We ran N12 on MgHg7S4Se4 (P3m1) (+2.4% biaxial strain in the (11-20) plane) and found that its V/N is 28 Å³/atom.